compound; system; method; remark; heaped or upright minus flat-lying energy difference [eV]
a 4-atom In cluster on α-cristobalite SiO2(101) with 2.4 OSiMe3 and 2.4 OH per nm²; unreacted with the surface; HSE06+D3(BJ)//r2SCAN+rVV10; "the same calculation in r2SCAN+rVV10 missed its lab check; may include a change of the surface itself; an atom lies within the surface; the flat form isn't level"; -0.31
Pd_6 cluster supported on a MoSe2 monolayer; unreacted with the surface; HSE06+D3(BJ)//r2SCAN+rVV10; the same calculation in r2SCAN+rVV10 missed its lab check; 0.08
adsorbed Re5 cluster on otherwise adsorbate-free wurtzite ZnO(10-10); unreacted with the surface; r2SCAN+rVV10; "this method missed its lab check; rests on an intact structure that is metastable against reacting with the surface; the flat form isn't level"; -1.09
a 2-atom Re cluster on β-Si3N4(10-10) with 4.5 NH2 and 4.5 NH per nm²; unreacted with the surface; HSE06+D3(BJ)//r2SCAN+rVV10; "the same calculation in r2SCAN+rVV10 missed its lab check; may include a change of the surface itself; the flat form isn't level"; 0.11